Calculations on one Au atom on free-standing monolayer 1H-WS2 with one S vacancy in the upper face (where it lands from above) with r2SCAN+rVV10 yield a net Bader charge of Au of -0.25 e, a Hirshfeld magnetic moment of Au of 0.12 Bohr magnetons, a total magnetic moment of 1 Bohr magnetons and a shortest Au-W distance of 2.69 Å.
Calculations on one Au atom on free-standing monolayer h-BN with a six-atom hole (one ring) (where it lands) with r2SCAN+rVV10 yield a net Bader charge of Au of -0.07 e, a Hirshfeld magnetic moment of Au of 0.38 Bohr magnetons, a total magnetic moment of 1 Bohr magnetons and a shortest Au-B distance of 2.06 Å.